DFT results

1. Cd2ZnSeTe2 in I-4m2, (100) surface, 8.8 Å film: optB88-vdW IP 5.45 eV
2. RhSnS in P1̄, Se substitutional on S (SeS), 1 in 12: r2SCAN+rVV10 calculated maximum gap around the Fermi energy 0.244 eV, calculated E_gap (HOMO-LUMO) 0.244 eV
3. Pt3TeS2Se3, As substituting for Se (site 3 of 3) in a sheet, 1 in 9: GGA-PBEsol calculated maximum gap around the Fermi energy 0.902 eV, calculated E_gap (HOMO-LUMO) 0.000 eV
4. TaV₂Ni₆Zn₃ in Cmmm: AM05 (remark: doubtful: it includes the strain energy of another functional's geometry) formation energy -0.26 eV atom⁻¹
5. RbHoS2 in R-3m, (11-20) surface, 6.0 Å film: GGA-PBEsol (remark: not the ground state) CBM depth below vacuum 3.62 eV
6. CaAu10Ag2 in P-1, neutral Au-on-Ag antisite, 26-atom cell, from the pure elements: SOGGA11 (remark: doubtful: it includes the strain energy of another functional's geometry) ΔEf -0.14 eV
7. Zn₅SSe₃Te in R3m, (112̄0) surface plane, 6.0 Å film: r2SCAN meta-GGA IP 5.86 eV
8. Sc₃ZnN₂ in P6₃/mmc: HSE06 hybrid DFT near-Fermi-level density of states (DOS, window half-width ≈ 0.4 eV) 0.342 states/eV per atom
9. HfP₂O₆F₂ in P3̄m1: rVV10 formation energy -2.82 eV atom⁻¹
10. Au₂AlGaGe₂Se₈ in C2: DFT-LDA (remark: doubtful: it includes the strain energy of another functional's geometry) alloy formation enthalpy from the I4̄ parent compounds AuGaGeSe₄ and AuAlGeSe₄ 0.299 meV per atom
11. post-perovskite MgGeO₃ in Cmcm, Ta substitutional on Mg (TaMg), 1 in 6: DFT-LDA (remark: doubtful) net spin magnetic moment per cell 0.338 Bohr magnetons, max. atomic spin moment ms 0.114 Bohr magnetons
12. MgY₂ in Cmcm: MEAM (force field) average volume per atom 28.9 Å3/atom
13. ScInS2 in R-3m, Cd substituting for In, 1 in 7: HSE06 hybrid DFT (remark: doubtful: it includes the strain energy of another functional's geometry) substitution energy 0.85 eV
14. TiNbMo₂ in F4̄3m, neutral Ti-on-Mo antisite (TiMo) (next to 4 Mo and 4 Ti), 32-atom cell, from the pure elements: HSE06 hybrid DFT (remark: doubtful: it includes the strain energy of another functional's geometry) ΔEf 0.21 eV
15. CrMn₂C in Cmcm, (110) surface plane, 5.1 Å film: PBEsol+DMFT largest long-lived d-shell local moment in the paramagnetic state 3.498 Bohr magnetons, maximum equal-time d-shell moment 3.670 Bohr magnetons
16. chalcopyrite CuInS₂ in I4̄2d, Tl substitutional on In (TlIn), 1 in 8: HSE06 hybrid DFT calculated maximum gap around the Fermi energy 0.941 eV, calculated E_gap (HOMO-LUMO) 0.941 eV; vs measured: undoped CuInS2 (chalcopyrite, I-42d): band gap 1.53 eV (300 K)
17. Ga₃AlN₃P in R3m, O substitutional on N (ON), 1 in 12: MACE-MPA-0 (machine-learned potential) substitution energy -2.74 eV
18. RhCu₃Al₆ in P3m1, Ga substitutional on Al (GaAl) (site 1 of 6), 1 in 18: DFT-LDA near-Fermi-level density of states (DOS, window half-width ≈ 0.4 eV) 0.200 states/eV per atom
19. Si₆C₅Ge in P4̄m2, neutral interstitial Li (Liᵢ), 48-atom cell: GGA-PBEsol near-Fermi-level density of states (DOS, window half-width ≈ 0.4 eV) 0.102 states/eV per atom
20. V3Mo3Si2 in R32: HSE06 hybrid DFT near-Fermi-level density of states (DOS, window half-width ≈ 0.4 eV) 0.319 states/eV per atom
21. Ti₂TaMo₂ in R3̄m, (0001) surface plane, 9.2 Å film: r2SCAN meta-GGA near-Fermi-level density of states (DOS, window half-width ≈ 0.2 eV) 1.256 states/eV per atom
22. Ba₃HfTi₂O₉ in P3̄m1, vanadium substitutional on Ti, 1 in 4: HSE06 hybrid DFT (remark: doubtful: the cell's symmetry or starting geometry may have kept it from a lower structure) calculated maximum gap around the Fermi energy 2.219 eV, calculated E_gap (HOMO-LUMO) 2.219 eV
23. Sr2Bi2O2Se3 in C2/m: GGA-PBEsol calculated Eg^dir 1.152 eV
24. PoSbBr in P3m1, Bi substitutional on Po (BiPo), 1 in 9: r2SCAN+rVV10 calculated maximum gap around the Fermi energy 0.285 eV, calculated E_gap (HOMO-LUMO) 0.000 eV
25. Fe₆Pt₅Ni in Immm: EAM (force field) (remark: without LO-TO splitting) maximum zone-center phonon frequency (no LO-TO splitting) 246 cm^-1
26. Cr₄N in Fdd2, (010) surface plane, 9.2 Å film: GGA-PBEsol surface formation energy 3.19 J/m2
27. Mg₆Te₅Se in C2/m: LAK (remark: doubtful) electron band mass 0.23 m_0
28. Ag₂CdSiSeTe₃ in Cm: GGA-PBEsol calculated Eg 0.24 eV
29. CaMgGa₃ in I4̄m2, (100) surface plane, 4.2 Å film: r2SCAN meta-GGA surface formation energy 0.87 J/m2
30. InGa3N3As in Cm, (010) surface, 8.7 Å film: r2SCAN+D4 surface formation energy 0.65 J/m2
31. ordered In₀.₅Ga₀.₅Bi in I4̄2d, (110) surface plane, 4.6 Å film: r2SCAN meta-GGA IP 4.57 eV
32. Cd₆STe₅ in P3m1, neutral vacant Cd site (VCd) (site 4 of 6), 36-atom cell: HISS calculated maximum gap around the Fermi energy 1.012 eV, calculated E_gap (HOMO-LUMO) 0.000 eV